Computed values

Y₅AsS₄ (Immm, orthorhombic) by DFT (r2SCAN) -> CIELAB lightness 73, CIE 1976 a* coordinate 23, CIELAB yellow-blue coordinate b* 60, chroma (C*ab) 64
calcium scandium oxide (CaSc₂O₄) (Pnma, orthorhombic) by DFT (r2SCAN) -> electron effective mass me* along the b direction 0.65 m₀, effective electron mass in the c direction 1.3 m₀, electron effective mass me* along the a direction 2.0 m₀
La₄BiSb₂As (P2/m, monoclinic) by r²SCAN+rVV10 -> ε″ (interband, 0.5 eV) 6.8, ε″ (interband, 0.75 eV) 12, ε″ (interband, 1 eV) 11, ε″ (interband, 1.25 eV) 11, ε″ (interband, 1.5 eV) 11, ε″ (interband, 2 eV) 8.5
CeCr₃(BO₃)₄ (R32, rhombohedral) by hybrid DFT (HSE06) -> maximum absolute site-projected moment within Cr spheres 2.45 Bohr magnetons, maximum absolute site-projected moment within Ce spheres 0.95 Bohr magnetons
FrPbF₃ (R3c, rhombohedral) by r²SCAN shifted to the HSE06 gap -> direct absorption edge (α = 1 μm⁻¹) 4.47 eV, calculated offset of the absorption onset above the band gap 0.01 eV, direct absorption edge (α = 10 μm⁻¹) 5.10 eV, α_dir(589 nm) 0.00 per μm, ideal solar cell efficiency for a 0.5 μm thick absorber with direct absorption only 0.0 %
RbLiU₂Se₅ (I4/mcm, tetragonal) by r²SCAN+rVV10 -> distance between the nearest lithium and selenium atoms 2.48 Å, distance between the nearest uranium and selenium atoms 2.83 Å, distance between the nearest rubidium and selenium atoms 3.57 Å
Na3YCr2S6 (C2/m) by DFT (r2SCAN) -> distance between the nearest chromium and sulfur atoms 2.47 Å, distance between the nearest yttrium and sulfur atoms 2.70 Å, distance between the nearest sodium and sulfur atoms 2.73 Å
double perovskite Sr₂InOsO₆ by DFT (r2SCAN) -> absolute value of the nuclear quadrupole coupling constant of indium 15.6 MHz, highest ν_NQR(In) 2.52 MHz